formula  case  functional  remark  result
GaN  cadmium–scandium defect pair (Cd_Ga–Sc_Ga), charge 0, spin 1/2, about Cs symmetry, nucleus: Ga with 4 N at 1.93 to 1.95 Å, 1.95 Å from the atom with the most spin  PBEsol on HSE06 geometries  -  ⁶⁹Ga quadrupole coupling constant 11.2 MHz; spin-up minus spin-down electron count in the atom's Voronoi cell -0.001 electrons
β-Ga2O3  substitutional potassium impurity at the gallium site (K_Ga), charge +1, spin 3/2, on the Ga site with 4 O at a mean 1.84 Å, about C1 symmetry, nucleus: Ga with 6 O at 1.93 to 2.09 Å, 1.98 Å from the atom with the most spin  HSE06  a lower, rearranged state exists  ⁶⁹Ga quadrupole coupling constant 12.4 MHz; asymmetry of the EFG tensor 0.41; spin-up minus spin-down electron count in the atom's Voronoi cell -0.008 electrons; s-orbital spin population in the atom's PAW sphere -0.005 electrons; p-orbital spin population in the atom's PAW sphere -0.008 electrons; integrated d spin density inside the atomic PAW sphere 0.001 electrons